{"compound": "trigonal LaMg2FeH8", "space_group": "P-3m1", "method": "r2SCAN", "ΔH_f [eV/atom]": -0.41}
{"compound": "LiRhH3", "space_group": "P63/mmc", "method": "r2SCAN", "ΔH_f [eV/atom]": -0.28}